DFT results

Crystal	Symmetry	Theory	Rigidity modulus [GPa]	Young's modulus of elasticity [GPa]
RbKNaGaCl$_6$	P2$_1$, no. 4	r2SCAN	8	20
Co$_4$ZnAl$_3$	Im-3m, no. 229	r2SCAN	131	322
SnSbSe$_2$S$_2$	P-3m1, no. 164	r²SCAN+rVV10	18	46
NiTc$_2$O$_8$	C2/m, no. 12	r²SCAN+U+rVV10	14	36
CuSc$_2$InS$_4$	P2/m, no. 10	r²SCAN+rVV10	36	91
Ba$_3$Pd$_2$	R-3, no. 148	r2SCAN	10	27
Y$_3$In$_2$Al$_3$O$_{12}$	Ia-3d, no. 230	r2SCAN	81	210
alpha-VO(SO$_4$)	-	r2SCAN	49	110
ordered MnSb$_{0.5}$As$_{0.5}$	P-6m2, no. 187	r2SCAN	34	85
Co6Zn2CN	P4/mmm	r2SCAN	102	265
BiTe	P-3m1	r²SCAN+D4	18	44
Hf11Al3B16	P-6m2	r2SCAN	174	405